Task: estimate the HSE06 result for the (0 1 0) face of orthorhombic Ti₂N₂S (Cmc2₁) (thickness t = 11.8 Å).
Answer: ionization energy 6.54 eV

Q: What does HSE06 give for the (1 0 1) face of tetragonal MoCo₃Al₂ (P4/mmm) (thickness t = 5.2 Å)?
A: The theoretical electronic band gap is 0.00 eV.

Task: estimate the OFR2 result for tetragonal Pt₄AgTe₈ (I4̄m2).
Answer: electronic DOS in a window of about ±0.4 eV centered on the Fermi energy 0.425 states/eV per atom

Task: estimate the r2SCAN result for the (1 0 0) face of orthorhombic BeCd₄Te₅ (Imm2) (thickness t = 8.9 Å).
Answer: ionization energy 5.59 eV

Task: estimate the r2SCAN-L result for Hf at the Y position in monoclinic YWO₄ (C2/c) (sublattice concentration 1/4).
Answer: electronic DOS in a window of about ±0.4 eV centered on the Fermi energy 0.488 states/eV per atom

Q: What does LDA give for a neutral Cu interstitial in In5N2PAs2 (Cm) (30-atom cell, from the pure elements) (remark: doubtful: it includes the strain energy of another functional's geometry)?
A: The energy of formation is 0.54 eV.

Q: What does MACE-MPA-0 (machine-learned potential) give for rhombohedral RuRh₂Co (R3̄m)?
A: The bulk elastic modulus is 271 GPa.

Q: What does PBEsol give for a neutral H interstitial in ScAgH4Cr2O10 (P-1) (36-atom cell, from the pure elements)?
A: The energy of formation is -0.35 eV.